First-principles data

HfO2 [Pmn21, no. 31] / HSE06 / calculated bandgap energy 5.47 eV [measured: HfO2 (phase not stated): band gap 5.78 eV]
Pa3Rh3Sb4 [Imm2, no. 44] / r2SCAN / magnetization M 0.00 μB/atom
Ba2MgTe3 [Pnma] / r2SCAN / B_0 31 GPa
CoHf2Mn3 [P4332, no. 212] / r2SCAN / mean linear thermal expansion coefficient at 300 K within the full quasi-harmonic approximation (r2SCAN) 9.8 10⁻⁶/K / proportion of the positive part of the thermal expansion coefficient α at 300 K cancelled by phonons with Grüneisen parameter γ < 0, from the r2SCAN functional 0.00 % / r2SCAN-estimated thermal pressure coefficient αK_T at high temperature 3.36 MPa/K
Sc2TeS [R3m] / r2SCAN / T_vis (daylight, 10 nm thick film) 44 % / LSPR quality factor −ε′/ε″ (λ = 633 nm) 0.00 / reflectivity at 633 nm 44 % / ΔR between polarizations at 633 nm 9 points / ⟨ε_2^inter⟩ (λ = 800–2500 nm) 32.3 / mean absorption cross section per unit volume of a small sphere in water at wavelengths from 700 to 1350 nm 7.9 μm² per μm³
GeN4Ti5 [P63/mmc, no. 194], (10-16) surface plane / r2SCAN / vacuum work function 4.01 eV
InNaO2 [R-3m, no. 166] / HSE06 / calculated minimum direct band gap 3.74 eV / calculated SOC-corrected band gap 3.65 eV [measured: band gap 3.9 eV (powder)]
Bi6O12Se [R-3, no. 148] / r2SCAN / κ_ph,a (300 K, r2SCAN BTE) 1.37 W/mK / lattice thermal conductivity along the b axis at 300 K (BTE, r2SCAN) 1.37 W/mK / lattice thermal conductivity along the c axis at 300 K (BTE, r2SCAN) 2.31 W/mK / Λ_50 at 300 K (phonon BTE, r2SCAN) 12.7 nm / Tr(κ_L)/3 of the isotopically pure material at 300 K (BTE, r2SCAN functional) 1.68 W/mK / 4-phonon to total scattering rate ratio for heat-carrying modes (phonon BTE, r2SCAN, 300 K) 12.9 %